Calculated properties

r2SCAN ΔSCF run on monoclinic HfO2 (space group P21/c, No. 14), complex formed by F replacing O and S replacing O (F_O–S_O), charge -1, on the O site with 3 Hf at 2.04 to 2.14 Å, atom: S with 4 Hf at 2.36 to 2.68 Å, 5 O at 2.56 to 2.99 Å and 1 F at 2.65 Å, part of the defect (remark: such values missed their lab check, which had only other elements) finished: S 2p core-level shift with respect to S_O in the 0 charge state = -0.21 eV, S 2p initial-state CLS vs. S_O (q = 0) = -0.03 eV, S 2p XPS shift due to final-state effects (referenced to sulfur substituting for oxygen in the 0 charge state) = -0.18 eV
r2SCAN ΔSCF run on zinc-blende ZnS (space group F-43m, No. 216), complex formed by a S monovacancy and H at an interstitial site (V_S–H_i), charge +1, atom: S with 4 Zn at 2.25 to 2.37 Å, 3.8 Å from the defect (remark: such values missed their lab check, which had only other elements) finished: S 2p core-level shift (CLS) referenced to the ideal bulk crystal = 0.57 eV, initial-state contribution to the S 2p core-level shift relative to the perfect crystal = 0.57 eV, final-state relaxation contribution to the S 2p BE shift from the perfect-lattice value = 0.00 eV
r2SCAN ΔSCF run on 2H-MoS2 (space group P63/mmc), Nb on Mo's site next to interstitial H, 2H polytype, at the measured lattice, charge 0, atom: S with 1 H at 1.36 Å, 2 Mo at 2.38 Å and 1 Nb at 2.42 Å, 1.4 Å from the defect (remark: such values missed their lab check, which had only other elements) finished: S 2p core-level shift (CLS) referenced to the ideal bulk crystal = 1.54 eV, initial-state contribution to the S 2p core-level shift relative to the perfect crystal = 1.22 eV, final-state relaxation contribution to the S 2p BE shift from the perfect-lattice value = 0.32 eV
r2SCAN ΔSCF run on BN (space group F-43m), Mg on B's site next to S on N's site, charge 0, atom: S with 3 B at 1.78 Å and 1 Mg at 2.16 Å, part of the defect (remark: such values missed their lab check, which had only other elements) finished: S 2p core-level shift with respect to S_N in the +1 charge state = -1.78 eV, S 2p initial-state CLS vs. S_N (q = +1) = -1.91 eV, S 2p XPS shift due to final-state effects (referenced to sulfur substituting for nitrogen in the +1 charge state) = 0.13 eV
r2SCAN ΔSCF run on C (space group Fd-3m, No. 227), complex formed by an Al substitutional and a S substitutional (Al_C–S_C), charge -1, atom: S with 3 C at 1.72 to 1.75 Å and 1 Al at 1.99 Å, part of the defect (remark: such values missed their lab check, which had only other elements; one k-point can split like atoms by about 0.3 eV) finished: S 2p core-level shift with respect to S_C in the +2 charge state = -7.44 eV, S 2p initial-state CLS vs. S_C (q = +2) = -7.44 eV, S 2p XPS shift due to final-state effects (referenced to sulfur substituting for carbon in the +2 charge state) = 0.00 eV
HSE06 ΔSCF on r2SCAN geometries run on zinc-blende GaP (space group F-43m, No. 216), complex formed by N replacing P and S replacing P (N_P–S_P), charge +1, atom: S with 4 Ga at 2.43 to 2.52 Å, part of the defect (remark: such values missed their lab check, which had only other elements; one k-point can split like atoms by about 0.3 eV) finished: S 2p core-level shift with respect to S_P in the +1 charge state = -0.09 eV